| crystal | symmetry | case | method | remark | result | measured |
|---|---|---|---|---|---|---|
| gahnite (ZnAl₂O₄) | - | - | NEVPT2 | - | Co²⁺ ⁴A_2 → ⁴T_1(F) transition energy 0.99 eV; d–d excitation energy to the ⁴T_1(P) state of Co(II) 2.56 eV | - |
| NaBiTi₂O₆ | I4mm | - | DD-RSH-CAM with spin-orbit coupling | - | calculated smallest vertical gap relative to the band gap Eg, both from DD-RSH-CAM 0.41 eV | - |
| LiTiTa₃N₅(150) slab | C2 | - | r2SCAN meta-GGA | - | specific surface energy 2.31 J/m² | - |
| AlSn₂I₃Cl₄ | P3̄ | - | HSE06+D3 | - | calculated energy band gap 2.08 eV | - |
| Mg7SnTe8 | F-43m | - | r2SCAN meta-GGA | - | ρ 3.86 g/cc; ΔE vs. competing phases 63 meV/atom; cohesion energy 2.99 eV per atom | - |
| BaLuHO₂ | P3₁ | - | HSEsol | - | calculated Eg^dir 4.82 eV; ρ 7.48 g/cc; ΔE vs. competing phases 38 meV/atom | - |
| TiMnNi₄Cu₃Al₅(112̄0) slab | R3m | - | r2SCAN meta-GGA | - | Ead (intact NH₃, r2SCAN) -1.41 eV | - |
| Pb₂HfO₄ | P4₂/mbc | - | HSE06 hybrid DFT | - | V/N 18.2 Å^3/atom | - |
| RbZr₃CoP₂S₂ | R3̄m | - | r2SCAN meta-GGA | - | ΔHf -1.52 eV per atom | - |
| MgVSi2O6 | P21/c | - | r2SCAN+U | - | incompressibility 118 GPa | - |
| La₄Ga₆O₁₅(310) slab | Ima2 | - | r2SCAN meta-GGA | - | specific surface energy 1.28 J/m² | - |
| UHf₃C₄(201) slab | Pmmm | - | r2SCAN meta-GGA | - | WF 3.10 eV | - |
| GdGa₁₈B₅N₂₄ | P1 | - | r2SCAN meta-GGA | - | shear modulus 115 GPa; Young's modulus 290 GPa | - |
| Zn₂Mo₃O₈(101̄0) slab | P6₃mc | - | r2SCAN+U | - | valence band maximum below the vacuum level 4.69 eV | Zn2Mo3O8 (P63mc): ionisation energy 6.3 eV (film) |
| Ba5BiI5 | C2/m | neutral I vacancy, I-rich | r2SCAN+rVV10 | - | energy of formation 3.63 eV | - |
| LiNi₂MnO₄ | Cmmm | - | r2SCAN+U | - | magnetic moment 0.00 Bohr magnetons per atom | - |
| K5LaBi4Te10 | I41/a | neutral Te vacancy | r2SCAN+rVV10 | - | net magnetic moment of the vacancy supercell relative to the pristine supercell 0.00 μ_B | - |
| CuMn₂O₄ | I4₁/amd | - | r2SCAN meta-GGA | - | highest magnetic moment on any atom 2.98 μ_B; magnetic polarization J 0.00 T; magnitude of the spin polarisation of the Fermi-level density of states 0.00 %; energy by which FM order is favored over the best competing order -8 meV per magnetic atom | - |
| CsTa₆Si₆N₁₅ | P6̄2m | - | r2SCAN meta-GGA | the magnetic order is undecided | highest magnetic moment on any atom 0.05 μ_B; magnetic polarization J 0.03 T; magnitude of the spin polarisation of the Fermi-level density of states 66 % | - |
| CsK₂Nb₃O₉ | P4mm | - | r2SCAN meta-GGA | - | ΔHf -2.72 eV per atom | - |
| MgHg₄SeS₄ | P2₁ | - | r2SCAN+rVV10 | - | ρ 6.72 g/cc; ΔE vs. competing phases 51 meV/atom; cohesion energy 2.46 eV per atom | - |
| ScMnP | P6̄2m | - | r2SCAN meta-GGA | - | incompressibility 115 GPa | - |
| RhNbO₄ | Cmmm | - | r2SCAN meta-GGA | - | ΔHf -2.03 eV per atom | - |
| KNbTeO6 | Ima2 | - | HSE06 hybrid DFT | - | calculated Eg^dir 4.57 eV; ρ 4.35 g/cc; ΔE vs. competing phases -72 meV/atom | - |
| Ti₂TaOs₂Ag₂ | I4/mmm | - | r2SCAN meta-GGA | - | V/N 16.3 Å^3/atom | - |
| GdFe₁₅InSi₁₅O₄₈ | P1 | - | r2SCAN+U | the magnetic order is undecided | energy by which FM order is favored over the best competing order -12 meV per magnetic atom | - |
| Y3Pd4 | R-3 | (10-10) surface | r2SCAN meta-GGA | - | specific surface energy 1.23 J/m² | - |
| Ca₄Rh₇As₆(110) slab | Im3̄m | - | r2SCAN meta-GGA | - | specific surface energy 1.22 J/m² | - |
| CuBe₃AlO₅ | R3̄m | - | DD-r2SCANH with spin-orbit coupling | - | calculated energy band gap 4.60 eV | - |
| Ca₅Mg₄V₆O₂₄ | I4₁22 | - | HSE06 hybrid DFT | - | calculated Eg^dir 4.94 eV; ρ 3.42 g/cc; ΔE vs. competing phases -32 meV/atom | Ca5Mg4V6O24 (Ia-3d): optical gap 2.59 eV (powder, undoped, UV-vis diffuse reflectance) |
| HfZrO4 | P21 | - | r2SCAN meta-GGA | - | ΔHf -3.77 eV per atom | - |
| MnAlSi62 | R3m | (10-11) surface | r2SCAN meta-GGA | - | specific surface energy 1.35 J/m² | - |